Calculated properties

Q: What does PBE give for Fe3CoB4 (iron cobalt boride) [Pm] (uniaxial strain ε = -1.5% along [010])?
A: The magnetization M is 0.4 μB/atom.